Computed values

[HSE06 on r2SCAN geometries] amorphous In-Ga oxide (In:Ga = 1:1), O atom (neighbours Ga at 1.83 Å (which has 4 O), In at 2.11 Å (6 O), In at 2.12 Å (5 O); 2.74 Å from the defect) at an O vacancy holding one H (charge +1; as H on metal; the missing O was bonded to 2 In and 1 Ga; nearest metals Ga at 1.7 Å, In at 2.1 Å, In at 2.8 Å, Ga at 3.1 Å and Ga at 3.2 Å) (remark: such values missed their lab check; a learned potential made the glass; the sign means little, as η is near 1): electric quadrupole coupling constant C_Q of the O-17 nucleus = -5.29 MHz, EFG tensor asymmetry = 0.96
[HSE06 on r2SCAN geometries] amorphous mixed oxide of indium, gallium and zinc in the atomic proportions 1:1:4, O atom (bonded to 2 Ga and 2 Zn; 3.33 Å from the defect) at interstitial H (charge +1; as a hydroxyl; nearest metals Zn at 2.4 Å, Ga at 2.5 Å, Zn at 2.7 Å, Zn at 2.7 Å and Zn at 2.7 Å) (remark: such values missed their lab check; a learned potential made the glass; includes a lasting rearrangement of the glass): electric quadrupole coupling constant C_Q of the O-17 nucleus = 2.56 MHz
[r2SCAN] amorphous In₂O₃ (a-In₂O₃), O atom (of a hydroxyl; neighbours In at 2.19 Å (which has 5 O), In at 2.24 Å (7 O), In at 2.28 Å (6 O); H at 1.004 Å; 1.0 Å from the defect) at interstitial H (charge -1; as a hydroxyl; nearest metals In at 2.4 Å, In at 2.5 Å, In at 2.6 Å, In at 2.8 Å and In at 3.1 Å) (remark: such values missed their lab check; a learned potential made the glass; the structure isn't a minimum in HSE06; metals trap two of the electrons, and in HSE06 such forms are almost never as stable as charge +1; includes a lasting rearrangement of the glass): electric quadrupole coupling constant C_Q of the O-17 nucleus = -3.36 MHz, EFG tensor asymmetry = 0.66
[LAK on r2SCAN geometries] amorphous Ga₂O₃ (a-Ga₂O₃), O atom (bonded to 3 Ga; 3.30 Å from the defect) at an O vacancy (charge 0; the missing O was bonded to 2 Ga; nearest metals Ga at 1.3 Å, Ga at 1.6 Å, Ga at 3.0 Å, Ga at 3.5 Å and Ga at 3.7 Å) (remark: such values missed their lab check; a learned potential made the glass; includes a lasting rearrangement of the glass): electric quadrupole coupling constant C_Q of the O-17 nucleus = 3.51 MHz
[r2SCAN] amorphous mixed oxide of indium, gallium and zinc in the atomic proportions 3:2:1, O atom (bonded to 2 In and 1 Ga; 3.77 Å from the defect) at interstitial H (charge +1; as a hydroxyl; nearest metals In at 2.4 Å, In at 2.6 Å, Ga at 2.6 Å, Ga at 2.6 Å and Zn at 2.7 Å) (remark: such values missed their lab check; a learned potential made the glass): electric quadrupole coupling constant C_Q of the O-17 nucleus = 5.19 MHz, EFG tensor asymmetry = 0.35
[r2SCAN with semicore states] amorphous indium zinc oxide with an atomic In:Zn ratio of 1:3, O atom (bonded to 3 In and 1 Zn at 1.92 to 2.38 Å), no defects, quench #2 (remark: such values missed their lab check; a learned potential made the glass): electric quadrupole coupling constant C_Q of the O-17 nucleus = -1.54 MHz
[LAK on r2SCAN geometries] amorphous indium gallium oxide with an atomic In:Ga ratio of 2:1, O atom (bonded to 4 In; 3.00 Å from the defect) at interstitial H (charge +1; as a hydroxyl; nearest metals In at 2.4 Å, In at 2.6 Å, In at 2.7 Å, In at 2.7 Å and Ga at 2.9 Å) (remark: such values missed their lab check; a learned potential made the glass): electric quadrupole coupling constant C_Q of the O-17 nucleus = 2.60 MHz
[LAK on r2SCAN geometries] amorphous InGaZnO4, O atom (bonded to 1 In and 2 Ga at 1.82 to 2.16 Å), defect-free, quenched sample 7 (remark: such values missed their lab check; a learned potential made the glass): electric quadrupole coupling constant C_Q of the O-17 nucleus = 4.74 MHz
[HSE06 on r2SCAN geometries] amorphous In-Zn oxide (In:Zn = 1:1), O atom (bonded to 2 In and 2 Zn; 2.85 Å from the defect) at interstitial H (charge +1; as a hydroxyl; nearest metals Zn at 2.2 Å, Zn at 2.3 Å, In at 2.4 Å, Zn at 2.8 Å and In at 2.9 Å) (remark: such values missed their lab check; a learned potential made the glass; the sign means little, as η is near 1): electric quadrupole coupling constant C_Q of the O-17 nucleus = -1.26 MHz
[HSE06 on r2SCAN geometries] amorphous mixed oxide of indium, gallium and zinc in the atomic proportions 3:1:2, O atom (bonded to 3 In and 1 Zn; 2.71 Å from the defect) at an O vacancy holding one H (charge +1; as H on metal; the missing O was bonded to 3 In; nearest metals In at 2.0 Å, In at 2.3 Å, In at 2.5 Å, Zn at 3.6 Å and In at 3.7 Å) (remark: such values missed their lab check; a learned potential made the glass): electric quadrupole coupling constant C_Q of the O-17 nucleus = -1.95 MHz
[r2SCAN with semicore states] amorphous mixed oxide of indium, gallium and zinc in the atomic proportions 5:1:6, O atom (bonded to 2 In and 1 Ga at 1.81 to 2.23 Å), no defects, quench #2 (remark: such values missed their lab check; a learned potential made the glass): electric quadrupole coupling constant C_Q of the O-17 nucleus = 4.53 MHz
[HSE06 on r2SCAN geometries] amorphous mixed oxide of indium, gallium and zinc in the atomic proportions 2:1:3, O atom (bonded to 1 In, 1 Ga and 2 Zn; to 1 Ga and 2 Zn without the defect; 3.71 Å from the defect) at an O vacancy (charge +2; the missing O was bonded to 1 In, 1 Ga and 2 Zn; nearest metals Zn at 1.8 Å, In at 2.1 Å, Zn at 2.5 Å, Ga at 2.7 Å and Zn at 3.1 Å) (remark: such values missed their lab check; a learned potential made the glass; includes a lasting rearrangement of the glass): electric quadrupole coupling constant C_Q of the O-17 nucleus = -2.15 MHz
[r2SCAN with semicore states] amorphous mixed oxide of indium, gallium and zinc in the atomic proportions 2:2:1, O atom (bonded to 1 In and 2 Ga at 1.85 to 2.11 Å) (the higher in coupling of 2 such), no defects, quench #5 (remark: such values missed their lab check; a learned potential made the glass): electric quadrupole coupling constant C_Q of the O-17 nucleus = 6.09 MHz
[r2SCAN with semicore states] amorphous mixed oxide of indium, gallium and zinc in the atomic proportions 2:1:1, O atom (bonded to 2 In and 1 Ga at 1.84 to 2.17 Å), no defects, quench #7 (remark: such values missed their lab check; a learned potential made the glass; the sign means little, as η is near 1): electric quadrupole coupling constant C_Q of the O-17 nucleus = -4.65 MHz
[LAK on r2SCAN geometries] amorphous In-Ga-Zn oxide (In:Ga:Zn = 1:1:2), O atom (bonded to 1 Ga and 2 Zn; to 1 In, 1 Ga and 2 Zn without the defect; 3.22 Å from the defect) at an O vacancy (charge 0; the missing O was bonded to 3 In and 1 Zn; nearest metals In at 1.8 Å, Zn at 1.8 Å, In at 2.2 Å, In at 2.9 Å and Zn at 3.7 Å) (remark: such values missed their lab check; a learned potential made the glass): electric quadrupole coupling constant C_Q of the O-17 nucleus = 3.03 MHz
[LAK on r2SCAN geometries] amorphous indium zinc oxide with an atomic In:Zn ratio of 1:2, O atom (bonded to 2 In and 2 Zn; 3.57 Å from the defect) at an O vacancy (charge 0; the missing O was bonded to 2 In and 2 Zn; nearest metals In at 1.5 Å, Zn at 1.9 Å, In at 2.6 Å, Zn at 3.0 Å and Zn at 3.0 Å) (remark: such values missed their lab check; a learned potential made the glass): electric quadrupole coupling constant C_Q of the O-17 nucleus = -2.49 MHz
[HSE06 on r2SCAN geometries] amorphous indium zinc oxide with an atomic In:Zn ratio of 5:1, O atom (bonded to 4 In at 2.18 to 2.50 Å), no defects, quench #2 (remark: such values missed their lab check; a learned potential made the glass): electric quadrupole coupling constant C_Q of the O-17 nucleus = 4.68 MHz
[r2SCAN with semicore states] amorphous mixed oxide of indium, gallium and zinc in the atomic proportions 4:2:3, O atom (bonded to 3 In at 2.09 to 2.15 Å) (the lower in coupling of 2 such), no defects, quench #3 (remark: such values missed their lab check; a learned potential made the glass): electric quadrupole coupling constant C_Q of the O-17 nucleus = 5.39 MHz
[HSE06 on r2SCAN geometries] amorphous In-Ga oxide (In:Ga = 1:2), O atom (bonded to 1 In and 2 Ga at 1.90 to 2.06 Å), defect-free, quenched sample 1 (remark: such values missed their lab check; a learned potential made the glass): electric quadrupole coupling constant C_Q of the O-17 nucleus = 5.56 MHz
[LAK on r2SCAN geometries] amorphous mixed oxide of indium, gallium and zinc in the atomic proportions 1:3:6, O atom (bonded to 3 Zn; 3.04 Å from the defect) at an O vacancy (charge +2; the missing O was bonded to 2 Ga and 2 Zn; nearest metals Zn at 2.4 Å, Ga at 2.4 Å, Zn at 2.5 Å, Ga at 3.0 Å and Zn at 3.1 Å) (remark: such values missed their lab check; a learned potential made the glass): electric quadrupole coupling constant C_Q of the O-17 nucleus = 4.66 MHz
[r2SCAN] amorphous mixed oxide of indium, gallium and zinc in the atomic proportions 3:1:1, O atom (bonded to 2 In and 1 Zn; 2.79 Å from the defect) at interstitial H (charge -1; as H on metal; nearest metals Zn at 1.6 Å, Zn at 1.7 Å, In at 2.6 Å, In at 2.7 Å and In at 3.5 Å) (remark: such values missed their lab check; a learned potential made the glass; usually not the lowest form at this charge; includes a lasting rearrangement of the glass): electric quadrupole coupling constant C_Q of the O-17 nucleus = 6.05 MHz, EFG tensor asymmetry = 0.37
[HSE06 on r2SCAN geometries] amorphous mixed oxide of indium, gallium and zinc in the atomic proportions 4:1:1, O atom (bonded to 4 In at 2.09 to 2.36 Å), no defects, quench #3 (remark: such values missed their lab check; a learned potential made the glass): electric quadrupole coupling constant C_Q of the O-17 nucleus = 2.58 MHz
[r2SCAN with semicore states] amorphous indium gallium oxide with an atomic In:Ga ratio of 3:1, O atom (bonded to 2 In and 1 Ga at 1.85 to 2.17 Å), no defects, quench #2 (remark: such values missed their lab check; a learned potential made the glass): electric quadrupole coupling constant C_Q of the O-17 nucleus = 5.63 MHz
[HSE06 on r2SCAN geometries] amorphous mixed oxide of indium, gallium and zinc in the atomic proportions 2:3:1, O atom (bonded to 1 In and 2 Ga at 1.85 to 2.17 Å), no defects, quench #2 (remark: such values missed their lab check; a learned potential made the glass): electric quadrupole coupling constant C_Q of the O-17 nucleus = 5.52 MHz